1. hydroxylated monoclinic ZrO2(-111), with 4.5 bridging OH per nm², carrying the product of Ru(C6H6)(chd) → Ru(C6H6)* + chd, reaction Ru(C6H6)* + H2 → Ru(H2)* + C6H6 (with the co-reactant's H-H bond parted), 1.33 nm² cell: HSE06-D3(BJ)//r²SCAN+rVV10 (remark: not checked against measurements; a lower path may exist) activation barrier (from the adsorbed state) 0.63 eV, transition-state energy (relative to the separated reactants) 0.44 eV
2. a-HfO2 (6.7 OH/nm²), reaction O-H* + CoCp2 → O-Co(C5H5)* + CpH (CoCp2 = bis(cyclopentadienyl)cobalt), 1.19 nm² cell: r²SCAN+rVV10 (remark: this method missed its lab check on barriers; a spin crossing wasn't calculated; one patch of a glass that a learned potential made) activation barrier (from the adsorbed state) 1.38 eV, transition-state energy (relative to the separated reactants) 0.33 eV
3. amorphous SiO2 with a surface F density of 4.1 nm⁻², reaction MoOCl4 → MoOCl3* + Cl* (opening one of the surface's Si-O bonds), 1.45 nm² cell: rev-vdW-DF2//r²SCAN+rVV10 (remark: r2SCAN+rVV10 missed its lab check on barriers; a higher saddle may lie on the way; one patch of a glass that a learned potential made; the slab has a lower form) activation barrier (from the adsorbed state) 1.19 eV, transition-state energy (relative to the separated reactants) 0.64 eV
4. amorphous Si3N4 with 4.3 NH2 and 4.3 NH per nm², carrying the product of N-H* + Ru(acac)3 → N-Ru(acac)2* + Hacac, reaction Ru(acac)2* + H2 → RuH(acac)* + Hacac, 2.33 nm² cell: r²SCAN+rVV10 (remark: not checked against measurements; a higher saddle may lie on the way; an approximate top, which may be no true saddle; its edge-sharing tetrahedra may be unusually reactive; one patch of a glass that a learned potential made; the slab has a lower form) activation barrier (from the adsorbed state) 1.21 eV, transition-state energy (relative to the separated reactants) 1.11 eV
5. W-terminated WC(0001), bare, reaction Ru(dmbd)(CO)3 → C9H9O3Ru* + H* (by C-H scission; Ru(dmbd)(CO)3 = tricarbonyl(2,3-dimethylbutadiene)ruthenium), 0.88 nm² cell: r²SCAN+rVV10 (remark: this method missed its lab check on barriers; a lower path may exist; crowded by its periodic images) activation barrier (from the adsorbed state) 0.89 eV, transition-state energy (relative to the separated reactants) -4.73 eV
6. Si(100)-(2×1), with one NH2 and one H on each dimer, and every NH2 on the same side of the row, reaction N-H* + MoO2Cl2 → N-MoO2Cl* + HCl, 1.18 nm² cell: optB88-vdW//r²SCAN+rVV10 (remark: r2SCAN+rVV10 missed its lab check on barriers) activation barrier (from the adsorbed state) 0.52 eV, transition-state energy (relative to the separated reactants) -0.70 eV
7. bare (100) face of TiN, reaction [C2H5S2]* + MoCl5 → Cl* + [C2H5S2]MoCl4* at a full inhibitor layer of 1,2-ethanedithiol (bound by ethanedithiol → C2H5S2* + ½ H2; 3.4 per nm²), 1.78 nm² cell: optB88-vdW//r²SCAN+rVV10 (remark: not checked against measurements; its electronic state is in doubt; the adsorbed precursor is ionized, so this holds only at about one per cell; the reference layer relaxed to a lower form) activation barrier (from the adsorbed state) 0.76 eV
8. amorphous WO3 with 4.1 OH per nm² (a model of tungsten's native oxide), reaction Mo(MeCp)(CO)2(NO) → Mo(MeCp)(CO)(NO)* + CO (Mo(MeCp)(CO)2(NO) = dicarbonyl(methylcyclopentadienyl)(nitrosyl)molybdenum), 1.46 nm² cell: HSE06-D3(BJ)//r²SCAN+rVV10 (remark: r2SCAN+rVV10 missed its lab check on barriers; a lower path may exist; its electronic state is in doubt; one patch of a glass that a learned potential made) activation barrier (from the adsorbed state) 1.39 eV, transition-state energy (relative to the separated reactants) 0.64 eV
9. H-covered Si0.5Ge0.5(100)-(2×1) in which both atoms of every dimer carry one H each, reaction Si-H* + Hf(NMe2)4 → Si-NMe2* + HfH(NMe2)3 (Hf(NMe2)4 = tetrakis(dimethylamido)hafnium), 1.22 nm² cell: optB88-vdW//r²SCAN+rVV10 (remark: r2SCAN+rVV10 missed its lab check on barriers; an approximate top, which may be no true saddle; one random arrangement of the alloy) activation barrier (from the adsorbed state) 0.72 eV, transition-state energy (relative to the separated reactants) -0.15 eV
10. NiSi(010) (bare, space group Pnma, shortest axis b), reaction [C4H9S]* + Hf(NMe2)4 → NMe2* + [C4H9S]Hf(NMe2)3 (Hf(NMe2)4 = tetrakis(dimethylamido)hafnium) at a full inhibitor layer of butanethiol (bound by BuSH → C4H9S* + H*; 4.4 per nm²), less one molecule per cell,, 1.13 nm² cell: optB88-vdW//r²SCAN+rVV10 (remark: not checked against measurements; crowded by its periodic images; from a constrained structure, not a true saddle; the reference layer relaxed to a lower form; the slab has a lower form) activation barrier (from the adsorbed state) 2.19 eV
11. clean ruthenium (10-10) surface, reaction Ru(EtCp)2 → Ru(EtCp)* + EtCp* (Ru(EtCp)2 = bis(ethylcyclopentadienyl)ruthenium), 0.92 nm² cell: r²SCAN+rVV10 (remark: this method missed its lab check on barriers; a higher saddle may lie on the way; crowded by its periodic images; its electronic state is in doubt; r2SCAN+rVV10's magnetism here may be an artefact; the adsorbed molecule has a nearly broken bond; the saddle may be that of another motion) activation barrier (from the adsorbed state) 0.73 eV
12. a-Al2O3 (7.2 OH/nm²), reaction O-H* + Ru(dmpd)2 → O-Ru(dmpd)* + Hdmpd (Ru(dmpd)2 = bis(2,4-dimethylpentadienyl)ruthenium), 2.22 nm² cell: rev-vdW-DF2//r²SCAN+rVV10 (remark: r2SCAN+rVV10 missed its lab check on barriers; a lower path may exist; one patch of a glass that a learned potential made; the saddle may be that of another motion; the slab has a lower form) activation barrier (from the adsorbed state) 1.24 eV, transition-state energy (relative to the separated reactants) 0.23 eV